Computed values

compound  symmetry  case  functional  remark  E_vac − E_F [eV]  observed
In2AsBi  P4mm  sheet, 3 layers  rev-vdW-DF2  doubtful  4.41  -
vanadium(IV) sulfide (VS2)  P-3m1  nanosheet, 1-layer slab  r²SCAN  -  5.55  -
TiVGe2 (100)  Imm2  film thickness 6.4 Å  PBE  -  3.87  -
ZrPt  -  (001)-oriented slab, around 8 angstroms thick, outermost platinum swapped out for silicon  PBE  -  3.89  -
vulcanite (copper(II) telluride)  -  nanosheet, 4-layer stack  r²SCAN+D4  -  4.55  -
rocksalt scandium monophosphide (001)  Fm-3m  film thickness 13.3 Å  LDA  -  4.64  -
Zr3C2  R-3c  (0001) surface, 8.0 Å film  r²SCAN  -  4.57  -
LuIn3 (111)  Pm-3m  film thickness 7.8 Å  r²SCAN  -  4.02  -
BaAgAs (11-20)  P6_3/mmc  film thickness 11.4 Å  LDA  -  3.75  -
ordered Hf0.5Ti0.5Si (010)  Pmc2_1  film thickness 5.1 Å  PBE  -  4.12  -
Ca2N  R-3m  (11-20) surface, 3.6 Å film  PBEsol  -  2.06  Ca2N (R-3m): work function = 2.6 eV (plane perpendicular to the anionic electron layer)
ZnNiTe2 (10-10)  P-3m1  film thickness 11.0 Å  PBEsol  -  4.79  -
SnCuO2  P4mm  nanosheet, 2-layer stack  LDA  doubtful  5.29  -
PdNiGe2  Pmc21  (010) surface, 12.0 Å film  r²SCAN  -  4.25  -
B27 titanium monosilicide (010)  -  film thickness 7.2 Å  PBE  -  3.91  -
MnO2  -  (100) film, about 9 Å thick  PBEsol  not the ground state  6.53  -